With r2SCAN meta-GGA, we obtain for NSc4Si2 (I4/mmm) (in the unit cell of Sc4Ge2N) a mean nearest-neighbour distance of 2.377 Å and a Si-site bond length averaged over the 9 nearest neighbours of 2.948 Å.
Calculations on A15 GeNb3 (Pm-3n) (-1.5% (111) biaxial strain, out-of-plane dimension fixed) with r2SCAN meta-GGA yield a mean nearest-neighbour distance of 2.621 Å.
Calculations on Fe2Ni5Pt (Cmmm) (+1.5% (001) biaxial strain, out-of-plane dimension fixed) with DFT (PBEsol) yield a mean nearest-neighbour distance of 2.496 Å, a shortest Ni–neighbor distance in the first coordination shell of 2.464 Å and a longest Ni bond length in the first coordination shell of 2.661 Å.
With r2SCAN meta-GGA, we obtain for Hf4MoN4 (I4/m) (in the unit cell of Hf4ZrN4) a mean nearest-neighbour distance of 2.260 Å and a Mo-site bond length averaged over the 4 nearest neighbours of 2.335 Å.
Calculations on C2N5Nb7 (Immm) (+2% (010) biaxial strain, out-of-plane dimension fixed) with r2SCAN meta-GGA yield a mean nearest-neighbour distance of 2.202 Å, a shortest N–neighbor distance in the first coordination shell of 2.199 Å and a longest N bond length in the first coordination shell of 2.326 Å.
Calculations on AlGa4NP4 (R3m) (on the lattice of AlGa4NAs4) with r2SCAN meta-GGA yield a mean nearest-neighbour distance of 2.297 Å and a P-site bond length averaged over the 4 nearest neighbours of 2.397 Å.
With r2SCAN meta-GGA, we obtain for In8Al2P8BiSb (Pm) (on the lattice of In8Al2As8BiSb) a mean nearest-neighbour distance of 2.589 Å and a P-site bond length averaged over the 4 nearest neighbours of 2.629 Å.
With HSE06+D3, we obtain for Sc2H2FBr3 (P3m1) (+6.75% shear strain between [11-20] and [0001]) a mean nearest-neighbour distance of 2.321 Å, a shortest Br–neighbor distance in the first coordination shell of 2.735 Å and a longest Br bond length in the first coordination shell of 2.991 Å.
With DFT (PBEsol), we obtain for Co5PdAl6 (Cmmm) (+1.5% uniaxial strain along [010], other dimensions held) a mean nearest-neighbour distance of 2.461 Å, a shortest Al–neighbor distance in the first coordination shell of 2.439 Å and a longest Al bond length in the first coordination shell of 3.031 Å.
With r2SCAN meta-GGA, we obtain for Pt4Rh3 (Immm) (ε = +2.4% along [001], all other strain components zero) a mean nearest-neighbour distance of 2.749 Å, a shortest Rh–neighbor distance in the first coordination shell of 2.749 Å and a longest Rh bond length in the first coordination shell of 2.873 Å.
With DFT (PBEsol), we obtain for WNi4 (I4/m) (on the lattice of MnNi4) a mean nearest-neighbour distance of 2.454 Å and a W-site bond length averaged over the 12 nearest neighbours of 2.484 Å.
Calculations on Cu5Ge (R32) (ε = +1.5% along [11-20], all other strain components zero) with r2SCAN meta-GGA yield a mean nearest-neighbour distance of 2.567 Å, a shortest Cu–neighbor distance in the first coordination shell of 2.565 Å and a longest Cu bond length in the first coordination shell of 2.607 Å.
With r2SCAN meta-GGA, we obtain for Cu2GaNi3 (Cmmm) (ε = +3% along [001], all other strain components zero) a mean nearest-neighbour distance of 2.494 Å, a shortest Ga–neighbor distance in the first coordination shell of 2.498 Å and a longest Ga bond length in the first coordination shell of 2.613 Å.
With HSE06 hybrid DFT, we obtain for rhombohedral Al4C3 (R-3m) (+3.38% shear strain between [0001] and [11-20]) a mean nearest-neighbour distance of 1.956 Å, a shortest C–neighbor distance in the first coordination shell of 1.913 Å and a longest C bond length in the first coordination shell of 2.189 Å.
Calculations on C6H4BBrO2 (C2/c) (-2.25% (001) biaxial strain, out-of-plane dimension fixed) with HSE06+D3 yield a mean nearest-neighbour distance of 1.243 Å, a shortest H–neighbor distance in the first coordination shell of 1.080 Å and a longest H bond length in the first coordination shell of 1.082 Å.
With r2SCAN meta-GGA, we obtain for rhombohedral Lu6MoO12 (R-3) (-3% uniaxial strain along [0001], other dimensions held) a mean nearest-neighbour distance of 2.059 Å, a shortest Mo–neighbor distance in the first coordination shell of 1.924 Å and a longest Mo bond length in the first coordination shell of 1.924 Å.
Calculations on Mg3Pb5S8 (R3m) (in the unit cell of Mg3Cd5S8) with r2SCAN meta-GGA yield a mean nearest-neighbour distance of 2.466 Å and a Pb-site bond length averaged over the 4 nearest neighbours of 2.660 Å.
Calculations on ReCoIn (I4mm) (on the lattice of MnCoIn) with DFT (PBEsol) yield a mean nearest-neighbour distance of 2.569 Å and a Re-site bond length averaged over the 4 nearest neighbours of 2.516 Å.
Calculations on AuGaNb (P-6m2) (in the unit cell of ZrAuGa) with DFT (PBEsol) yield a mean nearest-neighbour distance of 2.653 Å and a Nb-site bond length averaged over the 14 nearest neighbours of 3.056 Å.
With DFT (PBEsol), we obtain for Cl4K2Pb (C2/m) (in the unit cell of Rb2PbCl4) a mean nearest-neighbour distance of 2.986 Å and a K-site bond length averaged over the 7 nearest neighbours of 3.304 Å.
Calculations on Cd3Y4Fe2 (P2/m) (on the lattice of Mg3Y4Fe2) with r2SCAN meta-GGA yield a mean nearest-neighbour distance of 2.811 Å and a mean radius of the first coordination shell around the cadmium site of 3.468 Å.
Calculations on Ti2PdCuGa4 (Amm2) (on the lattice of Ti2PdAuGa4) with r2SCAN meta-GGA yield a mean nearest-neighbour distance of 2.593 Å and a Cu-site bond length averaged over the 9 nearest neighbours of 2.666 Å.
With DFT (PBEsol), we obtain for Ga2Si2O7 (C2/m) (on the lattice of In2Si2O7) a mean nearest-neighbour distance of 1.746 Å and a Ga-site bond length averaged over the 6 nearest neighbours of 2.137 Å.
With HSE06+D3, we obtain for LuHI2 (P63/mmc) (+1.6% uniaxial strain along [11-20], other dimensions held) a mean nearest-neighbour distance of 2.658 Å, a shortest I–neighbor distance in the first coordination shell of 3.068 Å and a longest I bond length in the first coordination shell of 3.083 Å.
Calculations on Al2InP3 (Imm2) (in the unit cell of InAl2As3) with r2SCAN meta-GGA yield a mean nearest-neighbour distance of 2.476 Å and a P-site bond length averaged over the 4 nearest neighbours of 2.519 Å.
Calculations on Cd2GeN4Si (I-42m) (in the unit cell of Zn2GeSiN4) with r2SCAN meta-GGA yield a mean nearest-neighbour distance of 1.812 Å and a Cd-site bond length averaged over the 4 nearest neighbours of 2.099 Å.
Calculations on AgS4SnTi (Imma) (ε = +2% along [001], all other strain components zero) with r2SCAN meta-GGA yield a mean nearest-neighbour distance of 2.500 Å, a shortest Ag–neighbor distance in the first coordination shell of 2.517 Å and a longest Ag bond length in the first coordination shell of 2.545 Å.
Calculations on SeSi (Cm) (in the unit cell of SiTe) with rVV10 yield a mean nearest-neighbour distance of 2.363 Å and a Se-site bond length averaged over the 2 nearest neighbours of 2.363 Å.
With HSE06 hybrid DFT, we obtain for Rb2SrSn2S4 (C2/m) (+2% biaxial strain in the (001) plane, other dimensions held) a mean nearest-neighbour distance of 2.772 Å, a shortest S–neighbor distance in the first coordination shell of 2.499 Å and a longest S bond length in the first coordination shell of 3.334 Å.
Calculations on Mg5Zr4 (I4/mmm) (+2% (110) biaxial strain, out-of-plane dimension fixed) with r2SCAN meta-GGA yield a mean nearest-neighbour distance of 3.124 Å, a shortest Zr–neighbor distance in the first coordination shell of 3.104 Å and a longest Zr bond length in the first coordination shell of 3.375 Å.
With r2SCAN meta-GGA, we obtain for Hf5Rh (C2/m) (in the unit cell of Ta5Rh) a mean nearest-neighbour distance of 2.725 Å and a mean radius of the first coordination shell around the hafnium site of 2.996 Å.
With r2SCAN meta-GGA, we obtain for AlGa4Ir (I4/mcm) (-3.6% (001) biaxial strain, out-of-plane dimension fixed) a mean nearest-neighbour distance of 2.531 Å, a shortest Ir–neighbor distance in the first coordination shell of 2.402 Å and a longest Ir bond length in the first coordination shell of 2.598 Å.